*Al(CH3)Cl → *Al(CH3) + *Cl over Mo(111) by r2SCAN+rVV10//rev-vdW-DF2 (remark: this method puts whole depositions too far uphill) => reaction energy relative to isolated adsorbed species, without coadsorbate interactions -0.26 eV
hydrogenated amorphous silicon-carbon alloy (a-SiC:H) with 42 at.% H (model composition Si40C44H60), reaction Si-C + HF → Si-F + H-C of one molecule with one Si-C bond, for one 1.9 Å bond chosen for a low-energy transition state, attacked Si bonded to 4 C, leaving C bonded to 4 Si at 84°, 104° and 136° to that bond by r2SCAN+rVV10 (remark: this method missed its lab check on reaction energies; the glass is a bond-switching model) => ΔE_rxn (vs. free molecule + empty glass, negative = favourable) -1.15 eV